First-principles data

When the reaction WOCl2* → WOCl* + Cl* on Si-terminated tetragonal WSi2(112) is calculated with rev-vdW-DF2, the breaking W-Cl bond distance at the TS is 3.07 Å, the ν‡ (magnitude of the imaginary frequency, fixed slab) is 68 1/cm, the Q_ads^TS (Bader, net) is -1.75 e and the zero-point energy contribution to the forward activation barrier is -0.01 eV.